DFT results

Compound & Symmetry & Case & Method & Remark & Result \\
\hline
ScV2B6 & P6/mmm & P6/mmm order with 42% unlike pairs & PET-OMat-S (machine-learned potential) & - & single-crystal elastic constant C44 227.2 GPa; highest Γ-point phonon frequency of the simulation cell 913.9 1/cm; total energy with respect to the P6/mmm configuration with 50% unlike-atom pairs -12.39 meV/atom; Poisson's ratio from the Hill-averaged bulk and shear moduli 0.137; polycrystalline longitudinal sound velocity 10.83 km s⁻¹; aggregate shear-wave velocity VS 7.025 km s⁻¹ \\
C10H6Br2N2O4 & P-1 & - & mBEEF & doubtful: it includes the strain energy of another functional's geometry & formation enthalpy -0.31 eV/atom \\
MgCl2 & - & ultrathin sheet, in-plane strain: -0.5%, biaxial & DFT (PBEsol) & without LO-TO splitting & highest-frequency Γ mode without LO–TO splitting 400 1/cm \\
C30H10F6N2O4S2 & P21/c, No. 14 & at 4 gigapascals & HSE06+D3(BJ) & doubtful: the cell isn't fully relaxed & computed minimum direct band gap 1.321 eV \\